| Compound | Space group | Case | Functional | Remark | Result |
|---|---|---|---|---|---|
| Ga$_{2}$BaP$_{2}$O$_{7}$ | R32 | - | DFT (r2SCAN) | doubtful: the cell's symmetry or starting geometry may have kept it from a lower structure | directionally averaged hole effective mass (harmonic mean) 1.154 m_0 |
| AgLi$_{2}$AsI$_{6}$ | R$\bar{3}$ | P = 4 GPa | hybrid DFT (HSE06) | - | computed electronic band gap 2.52 eV |
| YbMn2Sn2 | I4/mmm | on the lattice of YbMn2Ge2 | MS-B86bl | 4f moments left out | magnetic moment per atom 0.91 μ_B/atom |
| GaNiPtRh | F$\bar{4}$3m | biaxially strained by +1.5% in the (110) plane | PET-OMat-S (machine-learned potential) | - | volume per atom 13.9 A^3/atom |
| CuDyOSe | P4/nmm | biaxially strained by -1.5% in the (100) plane | hybrid DFT (HSE06) | - | largest atomic spin magnetic moment 4.917 Bohr magnetons |
| GaCuBeSe$_{3}$ | Cc | - | DFT (r2SCAN) | - | a 6.671 Å; length of lattice vector b 11.55 Å; cell length c 6.672 Å; ρ$_{calc}$ 5.195 g/cc; average distance from each atom to its closest neighbor 2.285 Å; β (conventional cell) 109.4 deg |
| Al$_{2}$CoMn | P4/mmm | - | hybrid DFT (HSE06) | - | magnetic moment per atom 1.20 μ_B/atom |
| HgPd$_{4}$O$_{8}$ | R$\bar{3}$m | - | SevenNet-l3i5 (machine-learned potential) | - | lowest optical phonon frequency at Γ (imaginary shown as negative) -40.64 1/cm |